According to r2SCAN+U, KVCl2F [#123] has a valence-band hole effective mass within the ab plane of 10 m_e and a hole effective mass along c of 7.5 m_e.

According to r2SCAN, BaPd(PO4)2 [#148] has an average volume per atom of 13 A^3/atom.

At the r2SCAN+rVV10 level, RbPuSnSe3 [#11] shows a ΔHf of -1.3 eV/atom.

According to r2SCAN, BaNiRuAs2 [#119] has a G of 33.3 GPa, an E of 86.8 GPa, a Poisson ratio of 0.30, a theoretical density of 7.17 g/cm3, a bulk modulus of 72.8 GPa and a universal elastic anisotropy index of 0.61.

At the r2SCAN level, Ba2In4Sn3Ge [#115] shows a real dielectric function ε1(633 nm) of 4.5 and an imaginary dielectric function ε2(633 nm) of 25.

At the r2SCAN level, Y4PdAg3 [#123] shows an ε2 at 3 eV excluding the intraband (Drude) term of 5.1 and an ε2 at 5 eV excluding the intraband (Drude) term of 6.9.

At the r2SCAN level, PtAu5 [Cmmm] shows a ratio of absorption cross-section to particle volume for a small sphere suspended in water at wavelengths of 400 to 700 nm of 24 μm²/μm³ and a ratio of absorption cross-section to particle volume for a small sphere suspended in water at wavelengths of 700 to 1350 nm of 3.7 μm²/μm³.

According to r2SCAN, MnPd2Cu5 [#55] has a ρ × λ (worst axis) of 17.5 ×10⁻¹⁶ Ω m².

According to r2SCAN, rhombohedral AgTaO3 [#161] has a G of 74.0 GPa, an E of 196 GPa, a Poisson ratio of 0.32, a theoretical density of 9.23 g/cm3, a bulk modulus of 182 GPa and a universal elastic anisotropy index of 0.30. In experiments on AgTaO3 (perovskite type), the density is 9.244 g/cm³ (X-ray cell volume).

According to r2SCAN, Ru2HfIn [#123] has a color coordinate L* of 73, a CIELAB a* of 0.00, a yellowness (b*) of -1 and a chroma C* of 1.

According to r2SCAN, KCr(SeO4)2 [#12] has a highest spin moment in any atom-centred sphere of 2.39 μ_B.

At the r2SCAN level, Pd13Si2 [P-1] shows a plasma frequency of 3.87 eV, an rms band velocity at the Fermi level of 4.04 ×10⁵ m/s, a product of electrical resistivity ρ and carrier mean free path λ of 14.6 ×10⁻¹⁶ Ω m², a minimum plasma frequency of 3.58 eV, a largest intraband plasma frequency of 4.06 eV and a ρλ product along the best axis of 13.4 ×10⁻¹⁶ Ω m².

At the r2SCAN level, MgZrRh4Zn2 [#123] shows an ε2 at 0.5 eV excluding the intraband (Drude) term of 38, an ε2 at 0.75 eV excluding the intraband (Drude) term of 36, an ε2 at 1 eV excluding the intraband (Drude) term of 26, an ε2 at 1.25 eV excluding the intraband (Drude) term of 22, an ε2 at 1.5 eV excluding the intraband (Drude) term of 21 and an ε2 at 2 eV excluding the intraband (Drude) term of 23.

At the r2SCAN level, CsRbHg2F8 [I-4] shows a ⟨V_Bader⟩(Cs) of 34.6 Å3, a ⟨V_Bader⟩(Rb) of 25.4 Å3, a ⟨V_Bader⟩(Hg) of 17.2 Å3 and a ⟨V_Bader⟩(F) of 15.1 Å3.

According to r2SCAN+rVV10, C40H34N4 [#2] has an electron effective mass along the b axis of 0.58 m_e and a mn* at 12° to the bc-plane normal of 49 m_e.

According to r2SCAN, Sr2NiRh3As4 [P-4m2] has an electronic density of states at the Fermi level N(EF) of 0.61 per eV per atom.

At the r2SCAN level, Mg3Au2Ga3 [Cmcm] shows an ε2 at 0.5 eV excluding the intraband (Drude) term of 130, an ε2 at 0.75 eV excluding the intraband (Drude) term of 65, an ε2 at 1 eV excluding the intraband (Drude) term of 42, an ε2 at 1.25 eV excluding the intraband (Drude) term of 32, an ε2 at 1.5 eV excluding the intraband (Drude) term of 28 and an ε2 at 2 eV excluding the intraband (Drude) term of 18.

At the r2SCAN+rVV10 shifted to the HSE06 gap level, C17H12BrClN2O [#2] shows a direct absorption edge (α = 1 μm⁻¹) of 3.52 eV, a calculated optical absorption onset relative to Eg of 0.03 eV, a direct absorption edge (α = 10 μm⁻¹) of 4.29 eV, a 589 nm absorption coefficient due to k-conserving transitions of 0.00 per μm and an ideal solar cell efficiency for a 0.5 μm thick absorber with direct absorption only of 1.1 %.

According to r2SCAN, SrTiRh [#129] has an average volume per atom of 26 A^3/atom.

According to r2SCAN+rVV10, Rb2UO2Cl4 [#12] has a n(Rb 4p) per atom summed over filled states of 6.0, a mean energy of the filled rubidium 4p states measured from the valence band edge of -8.47 eV, a n(U 6d) per atom summed over filled states of 1.8, a mean energy of the filled uranium 6d states measured from the valence band edge of -2.77 eV, a n(U 5f) per atom summed over filled states of 2.7 and a mean energy of the filled uranium 5f states measured from the valence band edge of -1.67 eV.

According to r2SCAN, PdAu3 [#59] has a ratio of absorption cross-section to particle volume for a small sphere suspended in water at wavelengths of 400 to 700 nm of 21 μm²/μm³ and a ratio of absorption cross-section to particle volume for a small sphere suspended in water at wavelengths of 700 to 1350 nm of 6.2 μm²/μm³.

At the r2SCAN+rVV10 level, Mg(HSO4)2·H2O [#14] shows an electron effective mass along the b axis of 0.52 m_e, a mn* at 9° to the bc-plane normal of 0.53 m_e and an electron effective mass in a direction tilted 9 degrees from the c axis of 0.57 m_e.

At the r2SCAN level, Fe4Ni2GeSi [#115] shows a n(Fe 3d) per atom summed over filled states of 6.8, a band center ε_3d − EF of occupied Fe states of -2.86 eV, a n(Ni 3d) per atom summed over filled states of 8.9, a band center ε_3d − EF of occupied Ni states of -2.81 eV, a n(Ge 4s) per atom summed over filled states of 1.4 and a band center ε_4s − EF of occupied Ge states of -10.40 eV.

At the r2SCAN shifted to the HSE06 gap level, AgBiZrS4 [Imma] shows a refractive index along the a axis at 589 nm of 3.60, a b-axis refractive index at 589 nm of 3.56 and an index of refraction for c-polarized light (589 nm) of 3.71.